Simulation summary

When 2H-MoSe2 (P63/mmc) with O on 6.25% of the Se sites (2.0×10²¹ cm⁻³) (bulk layered crystal, periodic array of neutral dopants, at the undoped r2SCAN+rVV10 lattice, site symmetry 3m) is calculated with r2SCAN+rVV10 (remark: not checked against measurements), the average O nearest-neighbor distance is 2.083 angstrom, the displacement of the O atom from its ideal lattice site is 0.61 angstrom and the mean radius R_1 of the replaced atom's first coordination shell in the dopant-free host is 2.530 angstrom.